tetragonal IrPt2Pd in P4/mmm was studied in LDA, where its electronic density of states near the Fermi level (within about 0.2 eV) equals 1.692 states/eV per atom and its mean Fermi velocity ⟨v_F⟩ equals 3.034 10⁵ m/s.
Within r²SCAN+SOC, monoclinic Pd2AgAu in P2/m is found to have an electronic density of states near the Fermi level (within about 0.2 eV) of 0.537 states/eV per atom.